crystal; space group; system; functional; remark; result; observed
BaSrF2Cl2; Imma; +1% uniaxial strain along [010]; HSE06@PBE; -; calculated minimum direct band gap 7.095 eV; -
CdCl2-type CdBr₂; -; -; rev-vdW-DF2; -; "isotropic shear modulus μ (Hill approximation) 9.78 GPa; E_Hill 25.27 GPa; elastic stiffness coefficient c11 47.43 GPa; elastic stiffness coefficient c12 17.72 GPa; elastic stiffness coefficient c13 10.45 GPa"; -
Zn₂SSe; Pmn2₁; under biaxial strain of +0.8% in the (010) plane; r2SCAN meta-GGA; -; "ΔE vs. the undeformed cell 1.086 meV per atom; mean biaxial stress (tension positive) 1.020 GPa"; -
Hg₃Cd; P6₃/mmc; -; TPSS; doubtful; average DOS within approximately ±0.2 eV of the Fermi level 0.286 states/eV per atom; -
Ag₂I₃; R3̄c; P = 8 GPa; RPBE; -; average DOS within approximately ±0.2 eV of the Fermi level 0.797 states/eV per atom; -
Mo₂SSe₃; -; 2D sheet, biaxially strained in plane by +0.75%; DFT (PBEsol); without LO-TO splitting; maximum zone-center phonon frequency (no LO-TO splitting) 411 cm^-1; -
InCrV₂O₈; C2/m; -; PET-OMat-S (machine-learned potential); -; "isotropic shear modulus μ (Hill approximation) 46.06 GPa; E_Hill 116.9 GPa; polycrystalline Poisson's ratio ν (Hill average) 0.269; longitudinal sound speed in the polycrystalline material 5.939 km s⁻¹; transverse sound velocity vt of the polycrystalline aggregate 3.338 km s⁻¹; elastic-constant Debye temperature TD 467.0 K"; -
WMo₃S₈; P6̄m2; uniaxially strained by +1.5% along [112̄0]; optB88-vdW; -; hole conductivity effective mass (directional harmonic mean) 0.699 m_e; -
Cs₂PbGeO₄; C2; -; r2SCAN meta-GGA; -; E_f -1.6 eV atom⁻¹; -
InBSb₂; P4̄m2; under biaxial strain of +2% in the (100) plane; DFT (PBEsol); -; volume 26 Å3/atom; -
Cs₂PtBr₃F₃; Fmm2; -; DFT (PBEsol); without LO-TO splitting; maximum zone-center phonon frequency (no LO-TO splitting) 540 cm^-1; -
In₂PAs; R3m; -; DFT (PBE); -; "ρ_calc 4.977 g/cm3; average nearest-neighbour interatomic distance 2.607 Å; a-axis lattice constant 4.292 Å; cell parameter along the c axis 21.05 Å; average distance from the In site to its 4 nearest neighbors 2.630 Å"; -
Hf3Ti3C4; P3m1; -; r2SCAN meta-GGA; -; volume 14 Å3/atom; -
NbN; P63mc; at 3 GPa; DFT (PBEsol); -; relative volume variation -1.258 %; -
In₂AlAsSb₂; F222; under biaxial strain of -3% in the (001) plane; DFT (PBEsol); doubtful; ΔE vs. the undeformed cell 16.71 meV per atom; -
Y₂PtZn; P4/mmm; -; BLYP; -; lowest zone-center optical phonon frequency (negative if imaginary) 72.97 cm^-1; -
tetragonal NbRu; -; uniaxially strained by +2.4% along [110]; DFT (PBE); -; "average DOS within approximately ±0.2 eV of the Fermi level 1.209 states/eV per atom; mean carrier speed at the Fermi energy 4.395 10⁵ m/s; stress along the uniaxial loading direction (positive for tension) 3.571 GPa"; -
As₂AlB₃N₆; P3m1; -; r2SCAN+D3(BJ); -; "ρ_calc 3.797 g/cm3; average nearest-neighbour interatomic distance 1.756 Å; a-axis lattice constant 2.647 Å; cell parameter along the c axis 21.14 Å; As-site bond distance averaged over the first neighbor shell 2.145 Å"; -
hexagonal GaS; -; -; PBE+D3(BJ); -; hole conductivity effective mass (directional harmonic mean) 0.392 m_e; -
FePtNi₆; P4/mmm; -; EAM (force field); -; volume 11 Å3/atom; -
Rb₂MnSe₂O₆; R3̄m; -; PBE+U; -; volume 17 Å3/atom; -
In₈Sb₇As; R3; -; DFT (PBEsol); -; volume 30 Å3/atom; -
WMoCrN₃; R32; -; DFT (PBEsol); -; "a-axis lattice constant 4.861 Å; cell parameter along the c axis 16.55 Å; ρ_calc 10.99 g/cm3; average nearest-neighbour interatomic distance 2.108 Å"; -
MnFePdNi5; P4/mmm; -1.5% biaxial strain in the (001) plane; DFT (PBEsol); -; "a-axis lattice constant 3.524 Å; cell parameter along the c axis 7.205 Å; ρ_calc 9.476 g/cm3; average nearest-neighbour interatomic distance 2.489 Å; distance from manganese to the closest atom in its first coordination shell 2.487 Å; longest Mn–neighbour distance in the first coordination sphere 2.492 Å"; -
HfMn₄Al₈; I4/mmm; +0.75% [110]/[001] shear strain; MACE-MPA-0 (machine-learned potential); -; "ΔE vs. the undeformed cell 0.165 meV per atom; shear stress σs 0.495 GPa"; -
Ga4P2SbAs; Cm; -2.4% biaxial strain in the (001) plane; GFN1-xTB (tight binding); -; volume 24 Å3/atom; -
HgZnO2; P3m1; -; MACE-MPA-0 (machine-learned potential); -; volume 15 Å3/atom; -
ZrO₂; P4₂/nmc; under biaxial strain of +3% in the (001) plane; GW (G₀W₀@PBEsol); -; calculated minimum direct band gap 5.055 eV; ZrO2 (tetragonal, P42/nmc): smallest direct gap 5.87 eV (film, nanostructure, 5 nm layers in Al2O3 nanolaminate, Al2O3 absorption subtracted, optical transmission and reflection)
1T-HfS2; P-3m1; +1% biaxial strain in the (0001) plane; HSE06@PBE; -; calculated minimum direct band gap 2.851 eV; -
Al₂PAs; R3m; -; PBE+D3(BJ); -; lowest zone-center optical phonon frequency (negative if imaginary) 86.11 cm^-1; -
KLaHf₂O₆; P4/mmm; P = 3 GPa; PW91; -; calculated minimum direct band gap 3.651 eV; -
W₄SSe₆Te; Cm; -2.25% (100) biaxial strain, out-of-plane dimension fixed; optB88-vdW; -; calculated minimum direct band gap 1.207 eV; -